RPBE//rev-vdW-DF2 run on the reaction CH3N(C)CH2CNCH* → CH3N(C)CH2CNC* + H* on Co(0001) finished: reaction barrier measured from the adsorbed reactant = 0.29 eV
optB88-vdW//rev-vdW-DF2 run on reaction MoO2Br2* → MoOBr2* + O* on Si-terminated tetragonal MoSi2(112) precovered with 4.0 N(CH3)2 per nm², in-plane cell area 1.24 nm² (remark: the same calculation in rev-vdW-DF2 missed its lab check on clean surfaces' barriers; the surface itself rearranges) finished: reaction barrier measured from the adsorbed reactant = 0.31 eV, E_TS(covered) − E_TS(clean), both relative to the gas phase = 0.34 eV
RPBE//rev-vdW-DF2 run on surface reaction CH2NCCH* → CHCN* + CH2* on θ-phase CuAl2(101) (Al/Cu termination) finished: reaction barrier measured from the adsorbed reactant = 0.97 eV, apparent activation energy relative to the gas-phase reactant = -0.66 eV
rev-vdW-DF2 run on the reaction SiH3CH3* → CH3* + SiH3* on Si-terminated PtSi(011) (axes b < a < c) precovered with 6.3 Cl per nm², 1.58 nm² cell (remark: this method missed its lab check on clean surfaces' barriers; the surface itself rearranges; only an estimate, as no saddle converged) finished: reaction barrier measured from the adsorbed reactant = 2.08 eV, reverse activation barrier from the separately adsorbed products = 1.69 eV
RPBE//rev-vdW-DF2 run on the reaction cyclo[C(CH2CH3)CH2CH2CH2CH2]* → cyclo[C(CH2CH3)CH2CH2CH2CH]* + H* on Al/Ru-terminated RuAl(110) finished: reaction barrier measured from the adsorbed reactant = 0.03 eV
optB88-vdW//rev-vdW-DF2 run on reaction HCOOH* → HCO* + OH* on Mo(321) precovered with 2.4 (Cp) per nm², in-plane cell area 1.67 nm² (remark: the same calculation in rev-vdW-DF2 missed its lab check on clean surfaces' barriers; the layer has a lower arrangement that the search missed) finished: reaction barrier measured from the adsorbed reactant = 0.09 eV
r²SCAN+rVV10//rev-vdW-DF2 run on CHNH2* → CHNH* + H* on the Al-terminated Ni2Al3(10-11) surface (remark: the same calculation in rev-vdW-DF2 missed its lab check) finished: reaction barrier measured from the adsorbed reactant = 1.17 eV
optB88-vdW//rev-vdW-DF2 run on the reaction WO(C6H6)* → W(C6H6)* + O* on W(110) (remark: the same calculation in rev-vdW-DF2 missed its lab check; an adsorbate's ring lies on the surface, and has nearly left its metal; the barrier may be far too high, as the path may not begin at the reactant's lowest pose) finished: reaction barrier measured from the adsorbed reactant = 1.10 eV